First-principles data

We ran vdW-DF-cx on monoclinic Ta4Ti2NbVB8 [C2/m] (remark: doubtful: it includes the strain energy of another functional's geometry) and found that its energy of mixing from Ta2TiVB4 and Ta2TiNbB4 in the P2/m structure is 5.165 meV/atom.